Computed values

wurtzite GaN, Zn-In pair (Zn_Ga–In_Ga), charge 0, spin 1/2, about Cs symmetry, nucleus: N with 2 Ga at 1.91 Å, 1 Zn at 1.98 Å and 1 In at 2.12 Å, 3.16 Å from the atom with the most spin; PBEsol on HSE06 geometries; ¹⁴N isotropic hyperfine coupling constant: 4.74 MHz; ¹⁴N anisotropic hyperfine constant b (A∥ = a + 2b): 5.22 MHz; CQ(¹⁴N): 0.71 MHz; atomic spin population (Voronoi partitioning): 0.107 electrons